PBEsol + transition-state theory with r²SCAN vibrations predicts that Si_i in palladium monosilicide [Pnma] (remark: the same calculation in r2SCAN missed its lab check on diffusion in compounds; its lowest form is Si on Pd's site plus Pd interstitial) has a log10(D_defect,c / cm² s⁻¹) at 300 °C of -7.6.
r²SCAN+rVV10 gives a surface O atom (bonded to 2 Hf, and to B of the adsorbate; level with the adsorbate-free surface's top heavy atom) beside reacted B2H6 (rearranged) on clean (-111)-oriented monoclinic HfO2 surface (coverage 0.76 per nm²) (remark: other products may be lower) a distance from O to its nearest bonded Hf neighbour of 2.11 Å, a largest bonded O–Hf distance of 2.15 Å and a r(O_surf–B_ads) of 1.39 Å.
RPBE//r²SCAN+rVV10 gives Mo(110) + 7.2 H/nm² (adsorbed on the bare surface) (0.84 nm² cell) (remark: r2SCAN+rVV10 missed its lab check on level shifts) a surface work function of 4.50 eV and a shift in work function (ΔΦ) caused by the surface modification of 0.12 eV.
HSE06 gives near-interface V_Ge in a SiO2/Si0.75Ge0.25(001) stack (Si0.75Ge0.25 strained to the Si lattice) (6.3 Å into the Si0.75Ge0.25 from interface 1, at a site bonded to 1 Ge + 3 Si) (remark: one site in one model; this method missed its lab check) an ε(0/-1) − E_VBM, Si0.75Ge0.25 of 0.37 eV, a (0/-1) charge transition level below the CBM of Si0.75Ge0.25 of 0.55 eV, a trap energy E_T − E_V for the 0/-1 transition, with respect to the a-SiO2 valence band of 4.09 eV and a conduction band minimum of amorphous SiO2 minus the (0/-1) charge transition level of 3.38 eV.
r²SCAN+rVV10 predicts that the (31-40)-plane 180° domain wall of wz-SiC (an IDB* with a kink every 3½ cells, whose step moves those kinks, at +2% biaxial strain across the polar axis) (remark: not checked against measurements) has an areal energy density of the domain wall of 479.2 mJ/m², a Peierls barrier of the domain wall per unit area of 257.5 mJ/m², an electric field that suppresses the barrier to collective motion of the entire domain wall at 0 K of 35 MV/cm and a polarization difference across the domain wall of 367.2 μC cm⁻².
transition-state theory on r²SCAN+rVV10 gives bis(ethylcyclopentadienyl)ruthenium adsorbed on a full inhibitor layer of diethyl sulfide (bound by Et2S → C4H9S* + ½ H2; 2.7 per nm²), less one molecule per cell, on Cu(111) (clean surface) (1.48 nm² cell) (remark: not checked against measurements; with estimated vibrations) an Arrhenius desorption activation energy of the intact molecule at 250 °C of 0.95 eV, a log10 of the frequency factor for molecular desorption in s⁻¹ at 250 °C of 18.2, a common logarithm of k_des in s⁻¹ for the molecularly adsorbed species leaving intact at 150 °C of 6.9, a common logarithm of k_des in s⁻¹ for the molecularly adsorbed species leaving intact at 250 °C of 9.1 and a common logarithm of k_des in s⁻¹ for the molecularly adsorbed species leaving intact at 350 °C of 10.6.
optB88-vdW on rev-vdW-DF2 geometries predicts that an ordered monolayer of the phosphonic acid C6H2F5O3P (R-PO(OH)2 → RPO3H* + H*, R = pentafluorophenyl, H* on a surface anion) on clean (111) facet of Cu2O (2.15 molecules per nm², 2 per cell) (remark: not checked against measurements; a non-stoichiometric surface may be more stable; a proton has passed between the heads, so the equation gives their average form; includes a rearrangement of the surface) has an energy of reaction per attached molecule starting from the unfunctionalised substrate and the gas (negative if downhill) of -2.81 eV.
r²SCAN-D4//ωB97X-D3(BJ) gives the ligand redistribution B(CH3)3(g) + AlH3(g) → BH(CH3)2(g) + AlH2(CH3)(g) (remark: not checked against measurements) a H(products) − H(reactants) at 298 K of 6.9 kJ/mol.